Relaxed structures from a DFT study of Mg on Si's site next to interstitial C in SiC (P63mc)

They can include metastable forms and reference structures, such as a clean host or a free molecule. Learned potentials proposed many of the starting structures, and made any amorphous part.

A periodic cell (C201MgSi199, charge -1, net moment 1 μB), relaxed in HSE06:
401
Lattice="15.3638 0 0 -7.6819 13.3055 0 0 0 20.1123" pbc="T T T"
Si 0 0.001 -0.002
Si -1.536 2.663 0
Si 1.535 2.663 0
Si -3.071 5.324 0.001
Si 0 5.324 0
Si 3.071 5.324 0.001
Si -4.608 7.983 -0.001
Si -1.536 7.984 0
Si 1.536 7.984 0
Si 4.608 7.983 -0.001
Si -6.146 10.643 -0.002
Si 0 10.644 -0.001
Si 6.145 10.643 -0.002
C 0 0 1.882
C 3.069 0 1.879
C 6.144 0.001 1.88
C 9.219 0.001 1.88
C 12.294 0 1.879
C -1.535 2.663 1.883
C 1.534 2.663 1.883
C 4.606 2.662 1.881
C 7.682 2.664 1.879
C 10.757 2.662 1.881
C -3.071 5.324 1.885
C 0 5.324 1.886
C 3.071 5.324 1.885
C 6.142 5.325 1.88
C 9.221 5.325 1.88
C -4.608 7.985 1.883
C -1.536 7.985 1.886
C 1.536 7.985 1.886
C 4.607 7.985 1.883
C 7.682 7.984 1.881
C -6.146 10.643 1.882
C -3.073 10.643 1.882
C 0 10.644 1.883
C 3.073 10.643 1.882
C 6.145 10.643 1.882
Si 0 1.774 2.513
Si 3.07 1.774 2.51
Si 6.144 1.777 2.507
Si 9.219 1.777 2.507
Si 12.293 1.774 2.51
Si -1.536 4.436 2.516
Si 1.536 4.436 2.516
Si 4.608 4.436 2.513
Si 7.682 4.441 2.504
Si 10.756 4.436 2.513
Si -3.073 7.097 2.516
Si 0 7.098 2.516
Si 3.072 7.097 2.516
Si 6.145 7.098 2.511
Si 9.219 7.098 2.511
Si -4.61 9.758 2.513
Si -1.537 9.759 2.515
Si 1.536 9.759 2.515
Si 4.609 9.757 2.513
Si 7.682 9.756 2.512
Si -6.147 12.417 2.51
Si -3.078 12.418 2.504
Si 0 12.419 2.507
Si 3.077 12.418 2.504
Si 6.146 12.417 2.51
C 0 1.772 4.402
C 3.067 1.771 4.396
C 6.144 1.778 4.394
C 9.219 1.778 4.394
C 12.297 1.771 4.396
C -1.536 4.436 4.406
C 1.535 4.436 4.406
C 4.607 4.435 4.402
C 10.756 4.435 4.402
C 7.682 4.451 4.386
C -3.072 7.098 4.406
C 0 7.099 4.407
C 3.071 7.098 4.406
C 6.144 7.102 4.397
C 9.22 7.102 4.397
C -4.61 9.758 4.402
C -1.537 9.761 4.408
C 1.536 9.761 4.408
C 4.609 9.758 4.402
C 7.682 9.756 4.402
C -6.149 12.415 4.398
C -3.084 12.416 4.389
C 0 12.42 4.394
C 3.083 12.416 4.389
C 6.148 12.415 4.398
Si -1.535 2.66 5.027
Si 1.535 2.66 5.027
Si 4.603 2.657 5.022
Si 7.682 2.685 5.008
Si 10.761 2.657 5.022
Si -3.074 5.322 5.031
Si 0 5.323 5.03
Si 3.073 5.322 5.031
Si 6.144 5.329 5.022
Si 9.219 5.329 5.022
Si -4.61 7.985 5.027
Si -1.537 7.986 5.03
Si 1.536 7.986 5.03
Si 4.61 7.985 5.027
Si 7.682 7.982 5.026
Si -3.077 10.647 5.025
Si 3.077 10.647 5.024
Si 6.147 10.643 5.025
Si 9.216 10.643 5.025
Si 0 10.651 5.03
Si -4.617 13.304 5.021
Si -1.549 13.303 4.998
Si 1.548 13.303 4.998
Si 4.616 13.304 5.021
Si 7.682 13.303 5.022
C -1.532 2.66 6.911
C 1.531 2.66 6.911
C 4.592 2.651 6.896
C 7.681 2.712 6.877
C 10.771 2.651 6.896
C -3.071 5.324 6.915
C 0 5.327 6.914
C 3.071 5.324 6.915
C 6.141 5.336 6.893
C 9.222 5.336 6.893
C -4.608 7.988 6.91
C -1.536 7.99 6.915
C 1.536 7.99 6.915
C 4.607 7.988 6.91
C 7.682 7.982 6.91
C -3.079 10.649 6.91
C 3.078 10.649 6.91
C 6.149 10.64 6.91
C 9.215 10.64 6.91
C 0 10.653 6.922
C -4.623 13.3 6.903
C -1.555 13.297 6.872
C 1.554 13.297 6.872
C 4.622 13.3 6.903
C 7.682 13.299 6.905
Si 7.682 0.941 7.39
Si 1.527 0.886 7.54
Si 4.588 0.887 7.543
Si 10.776 0.887 7.543
Si 13.837 0.886 7.54
Si 3.067 3.547 7.548
Si 12.297 3.547 7.548
Si 0 3.551 7.544
Si 6.111 3.563 7.546
Si 9.252 3.563 7.546
Si -1.537 6.214 7.544
Si 1.536 6.214 7.545
Si 4.61 6.213 7.546
Si 7.682 6.2 7.537
Si 10.753 6.213 7.546
Si -3.076 8.875 7.541
Si 0 8.879 7.545
Si 3.076 8.875 7.541
Si 6.147 8.866 7.541
Si 9.216 8.866 7.541
Si -4.619 11.532 7.541
Si -1.546 11.542 7.535
Si 1.545 11.542 7.535
Si 4.619 11.532 7.541
Si 7.682 11.528 7.541
C 7.046 0.919 9.233
C 8.317 0.92 9.232
C 1.488 0.891 9.432
C 4.433 0.89 9.438
C 10.931 0.89 9.438
C 13.876 0.891 9.432
C 0 3.562 9.434
C 3.015 3.558 9.437
C 5.94 3.643 9.354
C 9.423 3.644 9.354
C 12.348 3.558 9.437
C -1.529 6.228 9.435
C 1.529 6.228 9.435
C 4.586 6.247 9.436
C 7.682 6.192 9.43
C 10.777 6.247 9.436
C -3.075 8.877 9.433
C 0 8.899 9.436
C 3.074 8.877 9.433
C 6.15 8.863 9.434
C 9.214 8.863 9.434
C -4.633 11.524 9.436
C -1.573 11.529 9.436
C 1.572 11.529 9.436
C 4.632 11.524 9.436
C 7.682 11.525 9.435
Si 4.56 2.686 10.042
Si 10.803 2.686 10.042
Si 6.109 5.32 10.038
Si 9.255 5.32 10.038
Si -1.513 2.667 10.057
Si 1.513 2.667 10.057
Mg 7.682 2.861 10.1
Si -3.064 5.331 10.051
Si 0 5.333 10.054
Si 3.063 5.331 10.051
Si -4.605 7.991 10.057
Si -1.534 7.998 10.055
Si 1.534 7.998 10.054
Si 4.604 7.991 10.057
Si 7.682 7.961 10.052
Si -3.098 10.63 10.058
Si 3.098 10.63 10.058
Si 6.156 10.629 10.058
Si 9.207 10.629 10.058
Si 0 10.678 10.059
Si -1.832 13.246 10.123
Si 1.832 13.246 10.122
Si -4.707 13.299 10.064
Si 4.706 13.299 10.064
Si 7.682 13.298 10.06
C -1.529 2.659 11.946
C 1.528 2.659 11.946
C 4.597 2.66 11.943
C 10.767 2.66 11.943
C -3.069 5.325 11.942
C 0 5.327 11.942
C 3.069 5.325 11.942
C 6.144 5.315 11.942
C 9.219 5.315 11.942
C -4.61 7.983 11.945
C -1.536 7.991 11.942
C 1.536 7.991 11.942
C 4.61 7.983 11.945
C 7.682 7.974 11.942
C -3.082 10.644 11.947
C 3.082 10.644 11.947
C 6.15 10.637 11.947
C 9.213 10.637 11.947
C 0 10.655 11.941
C 7.682 13.299 11.95
C 6.114 0.001 11.965
C 9.249 0.001 11.965
C -4.632 13.298 11.955
C 4.631 13.298 11.955
C 7.682 2.649 12.142
Si 0 1.771 12.576
Si 3.068 1.776 12.572
Si 6.146 1.793 12.596
Si 9.217 1.793 12.596
Si 12.295 1.776 12.573
Si -1.536 4.436 12.568
Si 1.535 4.436 12.568
Si 4.609 4.432 12.568
Si 7.682 4.417 12.599
Si 10.754 4.432 12.568
Si -3.073 7.096 12.568
Si 0 7.1 12.568
Si 3.072 7.097 12.568
Si 6.145 7.082 12.568
Si 9.218 7.083 12.568
Si 7.682 9.744 12.573
Si -4.615 9.751 12.576
Si -1.539 9.763 12.57
Si 1.538 9.763 12.57
Si 4.615 9.751 12.576
Si -6.156 12.41 12.584
Si -3.099 12.412 12.597
Si 0 12.43 12.557
Si 3.098 12.412 12.597
Si 6.155 12.41 12.584
C 0 1.771 14.469
C 3.065 1.772 14.468
C 6.121 1.764 14.494
C 9.242 1.764 14.494
C 12.298 1.772 14.468
C -1.535 4.435 14.463
C 1.535 4.435 14.463
C 4.608 4.434 14.467
C 10.756 4.434 14.467
C 7.682 4.457 14.495
C -3.072 7.097 14.463
C 0 7.099 14.462
C 3.071 7.097 14.463
C 6.143 7.096 14.464
C 9.22 7.096 14.464
C -4.611 9.755 14.468
C -1.537 9.761 14.463
C 1.536 9.761 14.463
C 4.61 9.755 14.468
C 7.682 9.752 14.466
C -6.15 12.413 14.474
C -3.083 12.413 14.479
C 0 12.428 14.456
C 3.082 12.413 14.479
C 6.15 12.413 14.474
Si 3.066 0 15.091
Si 6.139 0.002 15.092
Si 9.224 0.002 15.092
Si 12.298 0 15.091
Si -1.535 2.661 15.085
Si 1.534 2.661 15.085
Si 4.602 2.659 15.094
Si 7.682 2.66 15.068
Si 10.761 2.659 15.094
Si 0 5.323 15.082
Si 3.073 5.321 15.082
Si 6.144 5.324 15.092
Si 9.219 5.324 15.092
Si 12.29 5.321 15.082
Si -1.537 7.985 15.082
Si 1.536 7.985 15.082
Si 4.61 7.98 15.084
Si 7.682 7.978 15.083
Si 10.754 7.98 15.084
Si -3.076 10.641 15.089
Si 3.076 10.641 15.089
Si 6.147 10.64 15.088
Si 9.216 10.639 15.088
Si 0 10.652 15.08
Si -7.682 13.304 15.091
C 0 0 16.976
C 3.07 0 16.976
C 12.293 0 16.976
C -1.535 2.663 16.973
C 1.535 2.663 16.973
C 4.603 2.663 16.979
C 7.682 2.66 16.969
C 10.76 2.663 16.979
C -3.071 5.324 16.971
C 0 5.324 16.97
C 3.07 5.324 16.971
C 6.141 5.324 16.979
C 9.223 5.324 16.979
C -4.609 7.982 16.971
C -1.536 7.984 16.969
C 1.536 7.984 16.969
C 4.608 7.982 16.971
C 7.682 7.981 16.971
C -3.073 10.642 16.974
C 0 10.646 16.968
C 3.073 10.642 16.974
C 6.146 10.642 16.974
C 9.217 10.642 16.974
C -1.537 13.301 16.978
C 1.537 13.301 16.978
Si 1.535 0.889 17.601
Si 4.608 0.888 17.6
Si 7.682 0.889 17.597
Si 10.755 0.888 17.6
Si 13.828 0.889 17.601
Si 6.146 3.547 17.597
Si 9.217 3.547 17.597
Si 0 3.55 17.599
Si 3.07 3.55 17.602
Si 12.293 3.55 17.602
Si -1.536 6.21 17.598
Si 1.535 6.21 17.598
Si 4.607 6.209 17.601
Si 7.682 6.207 17.6
Si 10.757 6.209 17.601
Si -3.073 8.869 17.599
Si 0 8.872 17.596
Si 3.073 8.869 17.599
Si 6.145 8.867 17.599
Si 9.218 8.867 17.599
Si -4.61 11.53 17.6
Si -1.536 11.53 17.601
Si 1.536 11.53 17.601
Si 4.61 11.53 17.6
Si 7.682 11.53 17.601
C 1.535 0.889 19.491
C 4.608 0.887 19.491
C 7.682 0.887 19.49
C 10.755 0.887 19.491
C 13.828 0.889 19.491
C 6.144 3.548 19.49
C 9.219 3.548 19.49
C 0 3.551 19.491
C 3.07 3.551 19.493
C 12.293 3.551 19.493
C -1.536 6.211 19.491
C 1.535 6.211 19.491
C 4.606 6.21 19.492
C 7.682 6.209 19.491
C 10.757 6.21 19.492
C -3.072 8.87 19.49
C 0 8.871 19.489
C 3.072 8.87 19.49
C 6.145 8.869 19.49
C 9.219 8.869 19.49
C -4.61 11.531 19.49
C -1.536 11.53 19.492
C 1.536 11.53 19.492
C 4.609 11.531 19.49
C 7.682 11.531 19.491
Si 3.071 0.001 20.109
Si 6.145 0.001 20.109
Si 9.218 0.001 20.109
Si 12.292 0.001 20.109
Si 4.608 2.663 20.11
Si 7.682 2.662 20.108
Si 10.755 2.663 20.11
Si 6.144 5.323 20.109
Si 9.22 5.323 20.109
Si 7.682 7.982 20.11
Si -3.073 10.643 20.11
Si 3.072 10.643 20.11

A periodic cell (C201MgSi199, charge -2), relaxed in HSE06:
401
Lattice="15.3638 0 0 -7.6819 13.3055 0 0 0 20.1123" pbc="T T T"
Si 0 0.001 0
Si -1.536 2.663 0.001
Si 1.535 2.663 0.001
Si -3.072 5.323 0.002
Si 0 5.323 0.001
Si 3.071 5.323 0.002
Si -4.608 7.982 0
Si -1.536 7.983 0
Si 1.536 7.983 0
Si 4.608 7.982 0
Si 7.682 7.982 -0.001
Si -6.146 10.643 -0.001
Si 6.145 10.643 -0.001
C 0 0 1.882
C 3.068 0 1.875
C 6.143 -0.001 1.874
C 9.22 -0.001 1.874
C 12.295 0 1.875
C -1.535 2.662 1.884
C 1.535 2.662 1.884
C 4.606 2.661 1.879
C 7.682 2.663 1.876
C 10.757 2.661 1.879
C -3.072 5.323 1.886
C 0 5.323 1.886
C 3.071 5.323 1.886
C 6.142 5.324 1.878
C 9.221 5.324 1.878
C -4.608 7.983 1.883
C -1.536 7.983 1.886
C 1.536 7.983 1.886
C 4.607 7.983 1.883
C 7.682 7.983 1.881
C -6.146 10.643 1.882
C -3.074 10.641 1.878
C 0 10.64 1.879
C 3.073 10.641 1.878
C 6.145 10.643 1.882
Si 0 1.774 2.516
Si 3.071 1.773 2.512
Si 6.145 1.775 2.509
Si 9.218 1.775 2.509
Si 12.292 1.773 2.512
Si -1.537 4.435 2.518
Si 1.536 4.435 2.518
Si 4.609 4.434 2.516
Si 7.682 4.44 2.506
Si 10.754 4.434 2.516
Si -3.073 7.096 2.518
Si 0 7.097 2.518
Si 3.072 7.096 2.518
Si 6.145 7.097 2.513
Si 9.219 7.097 2.513
Si -4.609 9.757 2.514
Si -1.537 9.758 2.515
Si 1.536 9.758 2.515
Si 4.609 9.757 2.514
Si 7.682 9.756 2.514
Si -6.146 12.418 2.513
Si -3.079 12.416 2.502
Si 0 12.416 2.503
Si 3.078 12.416 2.502
Si 6.146 12.418 2.513
C 0 1.772 4.403
C 3.068 1.77 4.397
C 6.145 1.773 4.389
C 9.218 1.773 4.389
C 12.295 1.77 4.397
C -1.536 4.435 4.407
C 1.536 4.435 4.407
C 4.608 4.433 4.403
C 7.682 4.45 4.382
C 10.755 4.433 4.403
C -3.073 7.096 4.407
C 0 7.097 4.408
C 3.072 7.096 4.407
C 6.144 7.101 4.398
C 9.219 7.101 4.398
C -4.61 9.757 4.402
C -1.537 9.758 4.406
C 1.537 9.758 4.406
C 4.61 9.757 4.402
C 7.682 9.756 4.402
C -6.148 12.416 4.399
C -3.087 12.413 4.378
C 0 12.412 4.379
C 3.086 12.413 4.378
C 6.148 12.416 4.399
Si 1.537 2.658 5.03
Si 4.609 2.652 5.028
Si 7.682 2.681 5.013
Si 10.754 2.652 5.028
Si 13.826 2.658 5.03
Si 0 5.322 5.032
Si 3.076 5.319 5.034
Si 6.146 5.326 5.027
Si 9.217 5.326 5.027
Si 12.288 5.319 5.034
Si -4.611 7.984 5.029
Si -1.538 7.986 5.032
Si 1.537 7.986 5.032
Si 4.61 7.984 5.029
Si 7.682 7.982 5.028
Si -3.077 10.649 5.026
Si 3.076 10.649 5.026
Si 6.146 10.644 5.027
Si 9.217 10.644 5.027
Si 0 10.651 5.03
Si -4.611 13.302 5.026
Si -1.546 13.293 4.997
Si 1.545 13.293 4.997
Si 4.61 13.302 5.026
Si 7.682 13.302 5.026
C -1.546 13.28 6.842
C 1.545 13.28 6.842
C 4.599 2.647 6.899
C 10.764 2.647 6.899
C -1.534 2.659 6.912
C 1.533 2.659 6.912
C 7.682 2.727 6.864
C -3.073 5.321 6.917
C 0 5.324 6.915
C 3.073 5.321 6.917
C 6.141 5.336 6.896
C 9.223 5.336 6.896
C -4.608 7.988 6.911
C -1.537 7.987 6.915
C 1.536 7.987 6.915
C 4.607 7.988 6.911
C 7.682 7.984 6.911
C -3.078 10.646 6.91
C 0 10.645 6.918
C 3.077 10.646 6.91
C 6.147 10.642 6.91
C 9.216 10.642 6.91
C -4.612 13.303 6.907
C 4.612 13.303 6.907
C 7.682 13.301 6.907
Si 7.682 0.969 7.449
Si 1.535 0.883 7.541
Si 13.829 0.883 7.541
Si 0 3.547 7.544
Si 3.075 3.541 7.55
Si 12.288 3.541 7.55
Si -1.539 6.212 7.545
Si 1.538 6.212 7.545
Si 4.613 6.212 7.547
Si 7.682 6.199 7.538
Si 10.75 6.212 7.547
Si -3.076 8.877 7.541
Si 0 8.879 7.544
Si 3.075 8.877 7.541
Si 6.147 8.868 7.541
Si 9.217 8.868 7.541
Si -4.614 11.536 7.54
Si 4.613 11.536 7.54
Si 7.682 11.53 7.54
Si -1.54 11.551 7.527
Si 1.54 11.551 7.527
Si 4.628 0.881 7.551
Si 10.735 0.881 7.551
Si 6.123 3.551 7.553
Si 9.241 3.551 7.553
C 7.017 0.971 9.176
C 8.346 0.971 9.176
C 1.49 0.89 9.434
C 4.439 0.888 9.444
C 10.925 0.888 9.444
C 13.873 0.89 9.434
C 0 3.561 9.435
C 3.018 3.557 9.438
C 12.346 3.558 9.438
C 5.939 3.662 9.36
C 9.425 3.662 9.36
C -1.53 6.227 9.436
C 1.529 6.227 9.436
C 7.682 6.201 9.432
C 4.584 6.255 9.437
C 10.779 6.255 9.437
C -3.073 8.882 9.434
C 0 8.899 9.436
C 3.072 8.882 9.434
C 6.149 8.867 9.435
C 9.214 8.867 9.435
C -4.631 11.525 9.436
C -1.568 11.537 9.433
C 1.567 11.537 9.434
C 4.63 11.525 9.437
C 7.682 11.526 9.435
Si 4.571 2.683 10.038
Si 10.793 2.683 10.038
Si -3.066 5.331 10.049
Si 3.066 5.331 10.049
Si 6.108 5.328 10.039
Si 9.255 5.328 10.039
Si -1.516 2.666 10.055
Si 1.516 2.666 10.055
Mg 7.682 2.845 10.084
Si 0 5.332 10.052
Si -4.602 7.998 10.055
Si -1.534 8 10.052
Si 1.533 8 10.052
Si 4.601 7.998 10.055
Si 7.682 7.966 10.051
Si -3.089 10.642 10.053
Si 3.088 10.642 10.053
Si 6.153 10.634 10.056
Si 9.21 10.634 10.055
Si 0 10.686 10.051
Si -4.696 13.301 10.064
Si -1.785 13.276 10.12
Si 1.784 13.276 10.12
Si 4.695 13.301 10.064
Si 7.682 13.3 10.058
C -1.53 2.66 11.946
C 1.529 2.66 11.946
C 4.599 2.661 11.945
C 10.765 2.661 11.945
C -3.07 5.326 11.942
C 0 5.327 11.942
C 3.069 5.326 11.942
C 6.144 5.32 11.944
C 9.22 5.32 11.944
C -4.61 7.987 11.945
C -1.536 7.991 11.942
C 1.536 7.991 11.942
C 4.609 7.987 11.945
C 7.682 7.978 11.943
C -3.081 10.646 11.947
C 3.081 10.646 11.947
C 6.15 10.64 11.947
C 9.214 10.64 11.947
C 0 10.656 11.94
C -4.631 13.299 11.957
C -1.566 13.304 11.979
C 1.565 13.304 11.979
C 4.631 13.299 11.957
C 7.682 13.3 11.95
C 7.682 2.651 12.14
Si 0 1.772 12.574
Si 3.071 1.776 12.57
Si 6.149 1.79 12.594
Si 9.214 1.79 12.594
Si 12.293 1.776 12.57
Si -1.537 4.436 12.566
Si 1.536 4.436 12.566
Si 4.611 4.432 12.565
Si 7.682 4.417 12.594
Si 10.752 4.432 12.565
Si -3.073 7.098 12.566
Si 0 7.101 12.566
Si 3.073 7.098 12.566
Si 6.145 7.086 12.567
Si 9.218 7.086 12.567
Si 7.682 9.747 12.571
Si -4.613 9.754 12.573
Si -1.538 9.766 12.566
Si 1.537 9.766 12.566
Si 4.613 9.754 12.573
Si -6.154 12.412 12.582
Si -3.094 12.415 12.595
Si 0 12.432 12.561
Si 3.093 12.415 12.595
Si 6.153 12.412 12.582
C 0 1.771 14.469
C 3.066 1.772 14.469
C 6.122 1.765 14.496
C 9.241 1.765 14.496
C 12.297 1.772 14.469
C -1.536 4.436 14.463
C 1.535 4.436 14.463
C 4.608 4.435 14.467
C 10.755 4.435 14.467
C 7.682 4.458 14.494
C -3.072 7.098 14.462
C 0 7.099 14.461
C 3.071 7.098 14.462
C 6.143 7.098 14.465
C 9.22 7.098 14.465
C -4.611 9.756 14.468
C -1.537 9.761 14.462
C 1.536 9.761 14.462
C 4.61 9.756 14.468
C 7.682 9.754 14.466
C -6.151 12.413 14.474
C -3.085 12.413 14.482
C 0 12.426 14.463
C 3.084 12.413 14.482
C 6.15 12.413 14.474
Si 3.066 0 15.09
Si 6.139 0.001 15.091
Si 9.225 0.001 15.091
Si 12.297 0 15.09
Si -1.535 2.661 15.083
Si 1.535 2.661 15.083
Si 4.603 2.659 15.092
Si 7.682 2.661 15.066
Si 10.76 2.659 15.092
Si 0 5.323 15.08
Si 3.074 5.321 15.081
Si 6.145 5.325 15.09
Si 9.218 5.325 15.09
Si 12.289 5.321 15.081
Si -1.537 7.986 15.08
Si 1.536 7.986 15.08
Si 4.61 7.982 15.082
Si 7.682 7.979 15.082
Si 10.753 7.982 15.082
Si -3.076 10.642 15.088
Si 3.076 10.642 15.088
Si 6.147 10.641 15.087
Si 9.216 10.641 15.087
Si 0 10.652 15.079
Si -7.682 13.304 15.09
C 0 0 16.975
C 3.07 0 16.976
C 12.294 0 16.976
C -1.535 2.663 16.972
C 1.535 2.663 16.972
C 4.603 2.664 16.979
C 7.682 2.661 16.968
C 10.76 2.664 16.979
C -3.071 5.324 16.97
C 0 5.324 16.969
C 3.07 5.324 16.97
C 6.141 5.324 16.978
C 9.223 5.324 16.978
C -4.609 7.982 16.971
C -1.536 7.984 16.968
C 1.536 7.984 16.968
C 4.608 7.982 16.971
C 7.682 7.982 16.971
C -3.073 10.642 16.974
C 0 10.644 16.969
C 3.073 10.642 16.974
C 6.146 10.642 16.973
C 9.217 10.642 16.973
C -1.538 13.301 16.978
C 1.537 13.301 16.978
Si 1.535 0.889 17.601
Si 4.608 0.888 17.599
Si 7.682 0.889 17.596
Si 10.755 0.888 17.599
Si 13.828 0.889 17.601
Si 0 3.55 17.599
Si 6.146 3.547 17.597
Si 9.217 3.547 17.597
Si 3.071 3.55 17.601
Si 12.293 3.55 17.601
Si -1.536 6.21 17.597
Si 1.536 6.21 17.597
Si 4.607 6.209 17.601
Si 7.682 6.207 17.599
Si 10.756 6.209 17.601
Si -3.073 8.868 17.599
Si 0 8.871 17.596
Si 3.072 8.868 17.599
Si 6.145 8.868 17.599
Si 9.218 8.868 17.599
Si -4.61 11.531 17.599
Si -1.536 11.53 17.6
Si 1.536 11.53 17.6
Si 4.609 11.531 17.599
Si 7.682 11.531 17.6
C 1.534 0.889 19.49
C 4.607 0.887 19.489
C 7.682 0.887 19.487
C 10.756 0.887 19.489
C 13.829 0.889 19.49
C 6.144 3.548 19.489
C 9.219 3.548 19.489
C 0 3.55 19.49
C 3.07 3.55 19.492
C 12.293 3.55 19.492
C -1.536 6.21 19.49
C 1.535 6.21 19.49
C 4.606 6.21 19.491
C 7.682 6.209 19.49
C 10.757 6.21 19.491
C -3.072 8.868 19.489
C 0 8.869 19.488
C 3.072 8.868 19.489
C 6.145 8.869 19.49
C 9.219 8.869 19.49
C -4.61 11.53 19.489
C -1.537 11.529 19.489
C 1.536 11.529 19.489
C 4.609 11.53 19.489
C 7.682 11.531 19.491
Si 3.071 0.001 20.108
Si 6.145 0 20.107
Si 9.218 0 20.107
Si 12.292 0.001 20.108
Si 4.608 2.662 20.11
Si 7.682 2.661 20.109
Si 10.755 2.662 20.11
Si 6.143 5.322 20.11
Si 9.22 5.322 20.11
Si -3.073 10.642 20.109
Si 0 10.642 20.11
Si 3.072 10.642 20.109
